- Na3TaSe3S (Cm): HSE06 hybrid DFT theoretical energy gap 3.15 eV
- Ga2S2Te (I4_1md): HSE06 hybrid DFT theoretical energy gap 3.04 eV
- Hg4S2SeTe (I-42m): r²SCAN+rVV10 theoretical energy gap 0.00 eV
- CBrN (Pmmn): mTASK theoretical energy gap 6.98 eV
- CaCoOS (Cmc21), +1.5% shear strain between [010] and [100]: r2SCAN meta-GGA theoretical energy gap 1.24 eV
- Au3NbSeTe3 (R3m): MS2 theoretical energy gap 0.99 eV
- LiCa2AgBr6 (lithium calcium silver bromide) (R3), on the lattice of LiCa2AgCl6: DFT (PBEsol) theoretical energy gap 3.56 eV
- ZnHg3S2Te2 (R3m): HSE06 hybrid DFT theoretical energy gap 0.00 eV